aqueous conversion of [Ca(H3SiO4)(H2O)6]⁺ (pentagonal bipyramidal, singlet, ligand bound by 1 O, protonated at O ×3) to [Ca(H3SiO4)(H2O)7]⁺ (square antiprismatic, singlet, ligand bound by 1 O, protonated at O ×3), balanced by liquid water; ligand, in any protonation state: silicate by ωB97M-V/SMD//B3LYP-D4 with no outer waters (remark: not checked against measurements) → ΔG°(25 °C) 8.0 kJ mol⁻¹
aqueous conversion of [Zn(C2H4NO2)(H2O)4]⁺ (octahedral, singlet, ligand bound by 1 amine N and 1 carboxyl O) to [Zn(C2H4NO2)(H2O)3]⁺ (trigonal bipyramidal, singlet, ligand bound by 1 amine N and 1 carboxyl O), balanced by liquid water; ligand, in any protonation state: glycinate by r²SCAN-D4/SMD//B3LYP-D4 with no outer waters (remark: not checked against measurements) → ΔG°(25 °C) 7.1 kJ mol⁻¹
aqueous conversion of [Ni(C5H7NO4)(H2O)3] (octahedral, triplet, ligand bound by 1 amine N and 2 carboxyl O) to [Ni(C5H7NO4)(H2O)4] (octahedral, triplet, ligand bound by 1 amine N and 1 carboxyl O), balanced by liquid water; ligand, in any protonation state: L-glutamate by LC-ωPBE-D3(BJ)/SMD//B3LYP-D4 with no outer waters (remark: not checked against measurements) → ΔG°(25 °C) 32.3 kJ mol⁻¹
aqueous conversion of [MoO2(C6H5O7)(OH)]²⁻ (distorted octahedral, singlet, ligand bound by 1 alcohol O and 2 carboxyl O, protonated at carboxyl O) to [MoO2(C6H5O7)(OH)(H2O)]²⁻ (octahedral, singlet, ligand bound by 1 alcohol O and 1 carboxyl O, protonated at carboxyl O), balanced by liquid water; ligand, in any protonation state: citrate by LC-ωPBE-D3(BJ)/SMD//B3LYP-D4 with no outer waters (remark: not checked against measurements) → ΔG°(25 °C) 38.7 kJ mol⁻¹
the aqueous conversion of [Hf(H3SiO4)(OH)5]²⁻ (octahedral, singlet, ligand bound by 1 O, protonated at O ×3) to [Hf(H2SiO4)(OH)4]²⁻ (octahedral, singlet, ligand bound by 2 O, protonated at O ×2), balanced by liquid water; ligand, in any protonation state: silicate by r²SCAN-D4/SMD//B3LYP-D4 with no outer waters (remark: not checked against measurements) → ΔG°(25 °C) 20.0 kJ mol⁻¹
aqueous conversion of [Zr(C3H2O4)(OH)3(H2O)]⁻ (distorted octahedral, singlet, ligand bound by 2 carboxyl O) to [Zr(C3H2O4)(OH)3]⁻ (trigonal bipyramidal, singlet, ligand bound by 2 carboxyl O), balanced by liquid water; ligand, in any protonation state: malonate by ωB97M-V/SMD//B3LYP-D4 with no outer waters (remark: not checked against measurements) → ΔG°(25 °C) 16.0 kJ mol⁻¹
aqueous conversion of [As(OH)2(H2O)]⁺ (trigonal pyramidal, singlet) to [As(OH)2(H2O)2]⁺ (seesaw, singlet), reaction balanced with liquid water by ωB97M-V/SMD//B3LYP-D4 with no outer waters (remark: not checked against measurements) → ΔG°(25 °C) 5.7 kJ mol⁻¹
the aqueous conversion of [TaOF3(OH)(H2O)]⁻ (distorted octahedral, singlet) to [TaOF3(OH)]⁻ (square pyramidal, singlet), balanced by liquid water by r²SCAN-D4/SMD//B3LYP-D4 with no outer waters (remark: not checked against measurements) → ΔG°(25 °C) 14.3 kJ mol⁻¹